Compound, Symmetry, System, Theory, Remark, Result
PdAgBr6, C2/m, -, rev-vdW-DF2, -, cell volume per atom 28.3 A^3/atom
Rb3Mn2Br7, I4/mmm, "neutral Mn vacancy, calculated in a cell of 24 atoms", PBEsol+DMFT, not the ground state, largest long-lived d-shell local moment in the paramagnetic state 4.587 μ_B; highest instantaneous on-site magnetic moment of the d electrons 4.639 μ_B